Compound  Symmetry  System  Method  Remark  Result
Y-substituted wurtzite AlN (33.3% cation-site substitution)  -  (0001) film at -3% biaxial strain, one quasi-random Al32Y16N48 cell  r2SCAN+rVV10  -  density 4.207 g/cm^3; effective polar phonon frequency (⊥ c) 545 cm⁻¹; effective polar phonon frequency (∥ c) 492 cm⁻¹
polar orthorhombic (Pca21) HfO2 with Ce on 6.25% of the cation sites  -  (001) film at -2% biaxial strain, one quasi-random Hf30Ce2O64 cell  r2SCAN+rVV10  -  density 10.559 g/cm^3; effective frequency of the polar lattice vibrations 321 cm⁻¹
monoclinic (P21/c) ZrO2 with Er on 6.25% of the cation sites and compensating vacancies on 1.56% of the O sites  -  clamped to the polar phase's (001) plane at -2% biaxial strain, in its own lowest orientation, one quasi-random Zr30Er2O63 cell  r2SCAN+rVV10  -  density 6.158 g/cm^3; effective frequency of the polar lattice vibrations 365 cm⁻¹
tetragonal (P42/nmc) ZrO2 with uncompensated vacancies on 1.56% of the O sites  -  clamped to the polar phase's (111) plane at +2% biaxial strain, in its own lowest orientation, Zr32O63 cell  r2SCAN+rVV10  -  density 5.956 g/cm^3; effective frequency of the polar lattice vibrations 171 cm⁻¹
monoclinic Hf0.5Zr0.5O2, space group P21/c  -  clamped to the polar phase's (001) plane at 0% biaxial strain, in its own lowest orientation, one quasi-random Hf16Zr16O64 cell  r2SCAN+rVV10  -  density 8.055 g/cm^3; effective frequency of the polar lattice vibrations 349 cm⁻¹
amorphous Ti37Al27C36  -  without spin  r2SCAN  not checked against measurements; a learned potential made the glass  density 3.90 g/cm^3; density of states at the Fermi level 0.38 states/(eV atom)
polar orthorhombic (Pca21) Hf0.5Zr0.5O2 with La on 18.8% of the cation sites and compensating vacancies on 4.69% of the O sites  -  stress-free, one quasi-random Hf13Zr13La6O61 cell  r2SCAN+rVV10  the polar phase is strongly distorted  density 7.794 g/cm^3; effective frequency of the polar lattice vibrations 270 cm⁻¹
amorphous MoN  -  without spin  RPBE on rescaled r2SCAN cells  not checked against measurements; a learned potential made the glass  density 7.75 g/cm^3
Re2(CO)10 in the solid state  -  molecular crystal, space group C2/c, 2 formula units per primitive cell  rev-vdW-DF2  -  density 3.035 g/cm^3; unique-axis lattice constant 6.929 Å; lowest zone-center optical phonon frequency 19 cm⁻¹
a-Rh80P20  -  melt-quenched  PBEsol  a learned potential made the glass  density 10.8 g/cm^3
calcium- and hafnium-codoped wurtzite AlN, with 8.33% and 8.33% of cation sites occupied, respectively  -  (0001) film at +3% biaxial strain, one quasi-random Al40Ca4Hf4N48 cell  r2SCAN+rVV10  -  density 3.925 g/cm^3; effective polar phonon frequency (⊥ c) 575 cm⁻¹; effective polar phonon frequency (∥ c) 503 cm⁻¹
Al-substituted polar orthorhombic ZrO2 with Al on 6.25% of cation sites and 1.56% of the O sites vacant to compensate it  -  stress-free, one quasi-random Zr30Al2O63 cell  r2SCAN+rVV10  -  density 5.866 g/cm^3; effective frequency of the polar lattice vibrations 273 cm⁻¹
amorphous Ti47N33O20  -  without spin  RPBE on rescaled r2SCAN cells  not checked against measurements; a learned potential made the glass  density 4.50 g/cm^3
cubic W  Im-3m  C atoms randomly occupying interstitial sites, 12.0 per 100 lattice sites  PBEsol  -  density 18.7 g/cm^3; volume change relative to the perfect crystal with the same number of lattice sites (uncertainty at least 0.5 percentage points) 6.2 %
Ba-substituted polar orthorhombic Hf0.5Zr0.5O2 with Ba on 3.12% of cation sites and 1.56% of the O sites vacant to compensate it  -  (111) film at 0% biaxial strain, one quasi-random Zr16Hf15BaO63 cell  r2SCAN+rVV10  -  density 8.109 g/cm^3; effective frequency of the polar lattice vibrations 303 cm⁻¹
Ti(NO3)4 in the solid state  -  molecular crystal, space group P21/c, 4 formula units per primitive cell  rev-vdW-DF2  -  density 2.216 g/cm^3; unique-axis lattice constant 13.530 Å; lowest zone-center optical phonon frequency 23 cm⁻¹
tetragonal (P42/nmc) HfO2 with Gd on 6.25% of the cation sites and compensating vacancies on 1.56% of the O sites  -  clamped to the polar phase's (111) plane at +1% biaxial strain, in its own lowest orientation, one quasi-random Hf30Gd2O63 cell  r2SCAN+rVV10  the tetragonal cell is distorted, and is tetragonal only on average  density 10.339 g/cm^3; effective frequency of the polar lattice vibrations 236 cm⁻¹
wurtzite Zn0.67Mg0.33O with Ca on 4.17% of the cation sites  -  stress-free, one quasi-random Zn30Mg16Ca2O48 cell  r2SCAN+rVV10  -  density 4.651 g/cm^3; effective polar phonon frequency (⊥ c) 441 cm⁻¹; effective polar phonon frequency (∥ c) 398 cm⁻¹
wurtzite Zn0.67Mg0.33O with Na on 4.17% of the cation sites and compensating vacancies on 2.08% of the O sites  -  stress-free, one quasi-random Zn30Mg16Na2O47 cell  r2SCAN+rVV10  -  density 4.588 g/cm^3; effective polar phonon frequency (⊥ c) 438 cm⁻¹; effective polar phonon frequency (∥ c) 389 cm⁻¹
wurtzite-phase ZnO in which selenium occupies 4.17% of the anion positions  -  stress-free, Zn48O46Se2 cell  r2SCAN+rVV10  -  density 5.801 g/cm^3; effective polar phonon frequency (⊥ c) 392 cm⁻¹; effective polar phonon frequency (∥ c) 369 cm⁻¹
polar orthorhombic (Pca21) Hf0.5Zr0.5O2 with Pb on 9.38% of the cation sites and compensating vacancies on 4.69% of the O sites  -  stress-free, one quasi-random Zr15Hf14Pb3O61 cell  r2SCAN+rVV10  -  density 8.295 g/cm^3; effective frequency of the polar lattice vibrations 286 cm⁻¹
cubic AlRu  Pm-3m  randomly distributed Ru vacancies, 6.1 per 100 lattice sites, or 12% of the Ru sites  PBEsol  -  density 7.35 g/cm^3; volume change relative to the perfect crystal with the same number of lattice sites (uncertainty at least 0.5 percentage points) -1.0 %
polar orthorhombic (Pca21) Hf0.5Zr0.5O2 with Sc on 12.5% of the cation sites and compensating vacancies on 3.12% of the O sites  -  (001) film at +2% biaxial strain, one quasi-random Hf14Zr14Sc4O62 cell  r2SCAN+rVV10  -  density 7.463 g/cm^3; effective frequency of the polar lattice vibrations 269 cm⁻¹
t-phase HfO2 (P42/nmc) with 6.25% Y (cation-site basis) and 1.56% compensating O vacancies (O-site basis)  -  clamped to the polar phase's (001) plane at +3% biaxial strain, in its own lowest orientation, one quasi-random Hf30Y2O63 cell  r2SCAN+rVV10  the tetragonal cell is distorted, and is tetragonal only on average  density 9.624 g/cm^3; effective frequency of the polar lattice vibrations 251 cm⁻¹
polar orthorhombic (Pca21) HfO2 with Ba on 3.12% of the cation sites and compensating vacancies on 1.56% of the O sites  -  (111) film at 0% biaxial strain, one quasi-random Hf31BaO63 cell  r2SCAN+rVV10  -  density 10.377 g/cm^3; effective frequency of the polar lattice vibrations 305 cm⁻¹
Nd-substituted polar orthorhombic HfO2 with Nd on 6.25% of cation sites and 1.56% of the O sites vacant to compensate it  -  (001) film at +2% biaxial strain, one quasi-random Hf30Nd2O63 cell  r2SCAN+rVV10  -  density 9.964 g/cm^3; effective frequency of the polar lattice vibrations 277 cm⁻¹
Er-substituted polar orthorhombic HfO2 with Er on 6.25% of cation sites and 1.56% of the O sites vacant to compensate it  -  (111) film at 0% biaxial strain, one quasi-random Hf30Er2O63 cell  r2SCAN+rVV10  -  density 10.383 g/cm^3; effective frequency of the polar lattice vibrations 305 cm⁻¹
tetragonal WSi2  I4/mmm  C atoms randomly occupying interstitial sites, 5.8 per 100 lattice sites  PBEsol  the interstitials may not be on their most stable site  density 9.64 g/cm^3; volume change relative to the perfect crystal with the same number of lattice sites (uncertainty at least 0.5 percentage points) 4.1 %
cubic AlNi  Pm-3m  N atoms randomly occupying interstitial sites, 6.1 per 100 lattice sites  PBEsol  -  density 5.93 g/cm^3; volume change relative to the perfect crystal with the same number of lattice sites (uncertainty at least 0.5 percentage points) 4.7 %
La+Nb co-substituted ZrO2 with the tetragonal P42/nmc structure (cation-site fractions: 6.25% La, 6.25% Nb)  -  clamped to the polar phase's (001) plane at -2% biaxial strain, in its own lowest orientation, one quasi-random Zr28La2Nb2O64 cell  r2SCAN+rVV10  -  density 6.180 g/cm^3; effective frequency of the polar lattice vibrations 232 cm⁻¹
orthorhombic NiAl3  Pnma  randomly distributed Ni vacancies, 6.2 per 100 lattice sites, or 25% of the Ni sites  PBEsol  -  density 3.67 g/cm^3; volume change relative to the perfect crystal with the same number of lattice sites (uncertainty at least 0.5 percentage points) -1.9 %
solid Fe(C8H7F3NOS)2(OtBu) (C8H7F3NOS has SMILES Cc1nc(C=C([O-])C(F)(F)F)sc1C)  -  molecular crystal, space group P-1, 2 formula units per primitive cell  rev-vdW-DF2  -  density 1.685 g/cm^3